{"formula": "cristobalite-like germanium diselenide", "sg": "I-42d", "case": "Pd in an interstitial position", "xc": "r2SCAN+rVV10", "Bader charge of the Pd atom (defect charge +2) [e]": 0.23, "Bader charge of the Pd atom (defect charge +1) [e]": 0.18, "Bader charge of the Pd atom (defect charge 0) [e]": 0.02}
{"formula": "Al2 As1 Sb1", "sg": "P-4m2", "case": "Pd on the Al site, alloy with an ordered atomic arrangement", "xc": "r2SCAN+rVV10", "remark": "this charge state isn't settled", "Bader charge of the Pd atom (defect charge -1) [e]": -0.32}
{"formula": "orthorhombic germanium selenide", "case": "Pd on the Ge site", "xc": "r2SCAN+rVV10", "Bader charge of the Pd atom (defect charge 0) [e]": 0.07, "Bader charge of the Pd atom (defect charge -1) [e]": 0.02, "Bader charge of the Pd atom (defect charge -2) [e]": -0.08}
{"formula": "α-PdCl2 (110)", "case": "top Pd atom (originally bonded to 4 Cl) carrying 2 N2H4, 1.55 nm² slab cell", "xc": "r2SCAN+rVV10", "Bader charge of the Pd atom [e]": 0.70, "total Bader charge of the ligands [e]": 0.71, "outward displacement of the Pd atom [Å]": 1.68, "length of the Pd atom's shortest bond to the surface [Å]": 2.34, "number of the Pd atom's remaining bonds to the surface": 1}
{"formula": "ordered inverse spinel zinc orthostannate", "sg": "P4_122", "case": "Pd on the Sn site", "xc": "r2SCAN", "Bader charge of the Pd atom (defect charge +1) [e]": 1.51, "Bader charge of the Pd atom (defect charge 0) [e]": 1.47, "Bader charge of the Pd atom (defect charge -1) [e]": 1.24}